compound, space group, case, functional, remark, result
In on Si's site near the interface of amorphous SiO2 on amorphous InGaZnO4 (model 2), -, "5.7 Å into the amorphous SiO2 from interface 1, at a site bonded to 4 O", HSE06, one site in one model; this method missed its lab check, "A_iso(17O) of the atom with the highest spin population, q = 0 -44.4 MHz"
short-circuited W(110)/ZrO2(001)/W(110) capacitor with a polar Pca2_1 film, -, "8 cation planes thick, bcc W strained to fit the film, abrupt single-domain model, polarization counted from cubic fluorite, with 1/2 H added for each outermost cation at its top interface, polarized toward the top interface", LDA on r2SCAN+rVV10 geometries, not checked against measurements, out-of-plane electric field Ez inside the film (negative if antiparallel to P) 0.8 MV/cm
amorphous ternary oxide containing gallium and zinc in a mole ratio of 5 to 1, -, "Zn atom (bonded to 4 O; 3.66 Å from the defect) at an O vacancy holding two H (charge 0; as two H on metals; the missing O was bonded to 2 Ga and 1 Zn; nearest metals Ga at 1.7 Å, Ga at 1.9 Å, Zn at 2.0 Å, Ga at 3.0 Å and Ga at 3.2 Å)", r²SCAN, "such values missed their lab check; a learned potential made the glass; the sign means little, as η is near 1", ⁶⁷Zn C_Q -13.7 MHz; quadrupole asymmetry parameter η 0.96
V_O in amorphous In-Ga-Zn-O (In:Ga:Zn = 2:1:1 at. ratio), -, 171-atom sample no. 2, HSE06 + transition-state theory with r2SCAN prefactors, a learned potential made the glass; not checked against measurements; corrected for the glass's own relaxation, "log₁₀ Dq (cm² s⁻¹), q = +2, at 100 °C -17.3; log₁₀ Dq (cm² s⁻¹), q = +2, at 200 °C -13.6"
AlN, -, "Ir substituting for Al (IrAl), charge 0, spin 1, about C3v symmetry, nucleus: Ir with 4 N at 2.06 to 2.07 Å, part of the defect and with the most spin", HSE06, "transition-metal guests' couplings missed their lab check; much of the isotropic part may be the PAW potential's error; the PAW potential made test molecules' isotropic parts too large; the orbital term is left out, and may be large; the isotropic part lacks core polarization; in a test radical the isotropic part was over 25% off the all-electron value", Fermi contact hyperfine coupling of ¹⁹³Ir -61.7 MHz
gaseous ReO2Cl2, -, name: dichlorodioxorhenium, G0W0@ωB97X-D3(BJ)//ωB97X-D3(BJ), not checked against measurements, "binding energy of occupied level 19, counted from the highest, with levels of like energy grouped 30.2 eV"
4H-SiC, P63mc, "As on Si's site next to Ga on Si's site, 4H polytype, charge 0, on the Si site with 4 C at 1.88 to 1.89 Å and the Si site with 4 C at 1.89 to 1.90 Å, atom: Ga with 4 C at 1.99 to 2.01 Å, part of the defect", r2SCAN ΔSCF, "such values missed their lab check, which had only other elements", "Ga 2p XPS chemical shift vs. Ga on the Si site (q = -1) 0.44 eV; initial-state term of ΔEB(Ga 2p) (reference: Ga on the Si site, defect charge -1) 0.44 eV; final-state screening term in ΔEB(Ga 2p) relative to Ga_Si(q = -1) 0.00 eV"
B3-type AlN with cation-site occupancies of 16.7% Ca and 16.7% Ge, -, "stress-free, one quasi-random Al32Ca8Ge8N48 cell", HSE06 on r2SCAN+rVV10 geometries, not checked against measurements, "valence band top measured from that of the wurtzite phase, using anion alignment -0.14 eV; conduction band minimum relative to that of the wurtzite phase, anion-aligned 0.03 eV"
"hydroxylated monoclinic HfO2(-111), with 2.3 terminal OH and 2.3 bridging OH per nm²", -, "surface Hf atom (bonded to 6 O and H; 1.7 Å below the adsorbate-free surface's top heavy atom) beside intact adsorbed Hf(NEt2)4, coverage 0.57 per nm²", r2SCAN ΔSCF on r2SCAN+rVV10 geometries, "its lab check passed, but had no case like this; at best metastable, as a reacted form is lower; less sure, as electrons probably drifted into a level that the hole pulls down; less sure for a transition metal in a compound", EB(Hf 4f7/2) − EB(substrate Hf 4f7/2) 0.03 eV; final-state contribution to the Hf 4f7/2 core-level shift relative to the substrate peak -0.11 eV
"In-Ga-Zn oxide (amorphous, 5:1:3 metal atomic ratio)", -, "O atom (bonded to 3 In; 3.57 Å from the defect) at an O vacancy holding one H (charge -1; as H on metal; the missing O was bonded to 3 In and 1 Zn; nearest metals In at 1.6 Å, In at 2.0 Å, Zn at 2.1 Å, In at 2.7 Å and In at 3.4 Å)", r²SCAN, "such values missed their lab check; a learned potential made the glass; it may ionize in a larger cell; metals trap two of the electrons, and in HSE06 such forms are almost never as stable as charge +1", NQCC C_Q for ¹⁷O 4.36 MHz; quadrupole asymmetry parameter η 0.30
zinc-blende GaP, F-43m, "Cd on Ga's site next to Mg on Ga's site, charge -1, spin 1/2, about Cs symmetry, nucleus: P with 3 Ga at 2.33 to 2.35 Å and 1 Cd at 2.52 Å, 3.92 Å from the atom with the most spin", r2SCAN on HSE06 geometries, -, Voronoi spin population of the atom 0.130 electrons
single In atom on freestanding 1H-phase WSe2 monolayer with two Se vacancies on opposite faces at nearest sites, -, -, rev-vdW-DF2 on r2SCAN+rVV10 geometries, the same calculation in r2SCAN+rVV10 missed its lab check; the saddle is unconfirmed, relative energy of the pass-through transition state (zero: adatom on pristine sheet) 2.12 eV
bare amorphous Al2O3 substrate, -, "Si atom (bonded to 2 H and 2 Cl) of intact adsorbed SiH2Cl2, coverage 0.90 per nm²", r2SCAN ΔSCF on r2SCAN+rVV10 geometries, "its lab check passed, but had no case like this; one small patch, and a learned potential made the glass; at best metastable, as a reacted form is lower", "EB(Si 2p3/2) (adsorbate-free surface E_vac = 0, calibrated to one experimental line) 108.80 eV"
"In-Ga-Zn oxide (amorphous, 3:1:1 metal atomic ratio)", -, "In atom (bonded to 6 O; 3.85 Å from the defect) at interstitial H (charge -1; as H on metal; nearest metals In at 1.8 Å, In at 2.0 Å, Ga at 3.2 Å, Zn at 3.3 Å and Ga at 3.5 Å)", r²SCAN, "not checked against measurements; a learned potential made the glass; usually not the lowest form at this charge; without the cell's charged background, about 0.2 eV higher per unit of positive charge; with the core hole its sign may differ", initial-state indium 1s core-electron binding energy minus its mean value in the film without defects -0.19 eV; change in the atom's initial-state In 1s binding energy on introducing the defect -0.15 eV
Si3Ge (P-4m2) with Tl on 12.5% of the Ge sites (1.5×10²¹ cm⁻³), -, "ordered alloy, periodic array of neutral dopants, at the undoped r2SCAN lattice, no spin-orbit coupling", HSE06 on r2SCAN geometries, this method missed its lab check, c-axis optical effective mass of the pure host with the Fermi level rigidly shifted to give the same hole density 0.374 m_e; hole optical effective mass perpendicular to c from the rigid bands of the pristine host at equal carrier density 0.375 m_e
Ni2Si, "Pnma, no. 62", "Hf substituting for Ni (HfNi), the lowest of the inequivalent sites", PBEsol on r2SCAN geometries, not checked against measurements, dissolution energy of Hf with elemental bulk Hf and Ni as reference states 1.02 eV
R3m InGaZnO4 with Si substituted for 4% of the Ga atoms (4.9×10²⁰ cm⁻³), -, "crystal with Ga and Zn in separate layers, periodic array of neutral dopants, at the undoped r2SCAN lattice, no spin-orbit coupling", r²SCAN, the same calculation in HSE06 missed its lab check, "Drude effective mass in the c direction of the dopant-free host with the same number of electrons in rigid bands 0.355 m_e; m*_opt ⊥ c (undoped host, rigid bands, same n) 0.354 m_e"
amorphous ternary oxide containing indium and zinc in a mole ratio of 1 to 2, -, "Zn atom (bonded to 4 O at 1.91 to 1.97 Å), defect-free, quenched sample 4", LAK on r2SCAN geometries, such values missed their lab check; a learned potential made the glass, ⁶⁷Zn C_Q 20.5 MHz
InAl3As4, P-43m, "Rh on In's site, an ordered alloy", r2SCAN with HSE06 band edges, -, ZPL of the conduction-band-to-defect transition (initial charge state 0) 1.11 eV; relaxation energy for electron capture in charge state 0 0.22 eV; avg. phonon energy (e⁻ capture at q = 0) 29 meV; lower bound on the Huang–Rhys factor S for electron capture in charge state 0 7.6; classical ΔEb for nonradiative electron capture at charge 0 0.91 eV; 300 K emission peak width (FWHM) for capture of a CBM electron by the 0 charge state 0.26 eV
an adatom of Al on free-standing monolayer SnO, -, -, HSE06, "the same atoms are lower as another defect; such sites, shapes and spins missed their lab check", "height of the Al atom above the outermost atomic plane (q = +1) 1.76 Å; net atomic charge of Al from Bader analysis, charge state +1 0.89 e; total magnetic moment (spin only) in charge state 0 1 Bohr magnetons; distance from Al to the nearest O atom, charge state q = 0 1.81 Å; net atomic charge of Al from Bader analysis, charge state 0 1.96 e; total magnetic moment (spin only) in charge state -1 0.0 Bohr magnetons"
Al(CH3)2ClF* → Al(CH3)ClF* + CH3* on Al/Ru-terminated RuAl(110), -, -, optB88-vdW//rev-vdW-DF2, this method puts whole depositions too far uphill; an adsorbate has partly split, reaction energy at infinite separation of the adsorbed species -0.62 eV
diffusion of the pair of substitutional S and a vacancy on Co sites along the Σ5 (310)[001] symmetric tilt grain boundary in fluorite CoSi2, -, -, PBEsol, "not checked against measurements; the defect's lowest form includes an antisite, and might come apart", point-defect segregation energy from bulk CoSi2 (negative if exothermic) -2.74 eV
α-quartz GeO2, -, "Y-H pair (Y_Ge–H_i), charge 0", r²SCAN, such values missed their lab check, "initial-state O 1s core-level shift ΔEB with respect to the perfect crystal for the atom at 1.1 Å from the defect centre 0.89 eV; initial-state O 1s core-level shift ΔEB with respect to the perfect crystal for the atom at 2.2 Å from the defect centre -1.37 eV; initial-state Ge 2p core-level shift ΔEB with respect to the perfect crystal for the atom at 2.7 Å from the defect centre 0.41 eV; initial-state O 1s core-level shift ΔEB with respect to the perfect crystal for the atom at 2.8 Å from the defect centre -1.41 eV; initial-state O 1s core-level binding energy shift relative to pristine bulk for an atom 3.1 Å from the defect center (3rd highest value among 3 inequivalent site types at that distance) -1.38 eV; initial-state ΔEB(O 1s) w.r.t. perfect crystal (one atom at r = 3.1 Å from defect center, 2nd highest value of 3 site types at this r) 0.23 eV"
"Cl/Si0.5Ge0.5(100)-(2×1) with two Cl per dimer, one on each atom", -, "C atom (in C4H10AlO; bonded to H, O and 2 C) of reacted AlMe2(OiPr) (split into C4H10AlClO (with Cl from the slab, with no bond to the surface) and CH3 (on Ge)), coverage 0.82 per nm²", r2SCAN ΔSCF on r2SCAN+rVV10 geometries, "its lab check passed, but had no case like this; one random arrangement of the alloy; other products may be lower", "EB(C 1s) (adsorbate-free surface E_vac = 0, calibrated to one experimental line) 291.22 eV"
amorphous TiO2, -, one N2 molecule, transition-state theory on rev-vdW-DF2 on r2SCAN+rVV10 geometries, "not checked against measurements; a learned potential made the glass; uncertain by an order of magnitude or more; a real film may be far more permeable; in some cells the gas only turns or shifts at the saddle, or the barrier is only a lower bound for its path, or a lower path may be missing, or one of the path's saddles is unconfirmed, so the barrier may be too low", "dilute-gas permeability at 25 °C (log10 of the value in mol/(m s Pa), median of 5 cells) -83.4; dilute-gas permeability at 200 °C (log10 of the value in mol/(m s Pa), median of 5 cells) -58.5; dilute-gas permeability at 400 °C (log10 of the value in mol/(m s Pa), median of 5 cells) -45.8"
"Se_N substitutional at an N dangling-bond site with two Si and one Ga neighbour, near a Si3N4/polar-face GaN interface", -, "1.4 Å into the amorphous Si3N4 from interface 1, the Ga face, (0001), of GaN against Si3N4", HSE06, one site in one model; not checked against measurements, passivation reaction energy (negative if exothermic) exchanging atoms with trigonal Se and N2 molecules (Fermi level at mid-gap of GaN) -0.44 eV
OH-functionalized amorphous InGaZnO4 (6.9 groups/nm²), -, "reaction O-H* + Sn(iPr)(NMe2)3 → O-Sn(iPr)(NMe2)2* + HNMe2 (first ligand exchange), 1.16 nm² cell", r2SCAN+rVV10, one patch of a glass that a learned potential made, "net Hirshfeld charge on the reacting H centre at the saddle point 0.07 e; net Hirshfeld charge on the reacting Sn centre at the saddle point 0.63 e; net Hirshfeld charge on the reacting N centre at the saddle point -0.15 e; E_HOMO (slab, vs. vacuum, after reaction, any gas product removed) -4.97 eV; post-reaction slab LUMO (vs. vacuum, any volatile product removed) -3.12 eV"
ordered Hf0.5Zr0.5O2, "Cmmm, no. 65", Mn interstitial (Mn_i), HSE06, -, "shortest Mn–O separation, defect charge -3 2.00 Å"
H_i in a-In-Ga-Zn-O (In:Ga:Zn = 1:2:1), -, 171-atom sample no. 2, DD-PBE0 + transition-state theory with r2SCAN prefactors, "a learned potential made the glass; the activation energy is too high, to judge by measurements", "Ea of defect diffusion in charge state +1, 100–400 °C 1.19 eV; log D0 (base 10, D0 in cm²/s) from the Arrhenius relation D = D0 exp(-Ea/kT), q = +1, 100 to 400 °C -2.4"
gaseous Y(vinyl)3, -, name: trivinylyttrium, binary-encounter-Bethe (BEB) theory on G0W0 levels//ωB97X-D3(BJ), not checked against measurements, maximum total ionisation cross section by electron impact 21.3 Å²; electron kinetic energy at the ionisation cross-section peak (E_peak) 68 eV
NF3/GaN(10-10) adsorption system with a bare substrate, -, "coverage 1.01 per nm², reacted: split into N2 (with N from the surface, on Ga) and 3 × F (on Ga), 3 F-N bonds opened", ωB97M-V//r2SCAN+rVV10, not checked against measurements; other products may be lower, reactive adsorption energy relative to the gas-phase molecule (negative = exothermic) -10.32 eV
adsorbate-free Ag(111) surface, -, "ordered monolayer of the alcohol C4H10O (R-OH → RO* + ½ H2, R = butyl), 3.97 molecules per nm², 2 per cell", BEEF-vdW on rev-vdW-DF2 geometries, not checked against measurements, "per-molecule reaction energy ΔEr (from the uncoated surface and gaseous reactant, ΔEr < 0 favorable) 0.28 eV; work function Φ of the uncoated substrate 4.64 eV"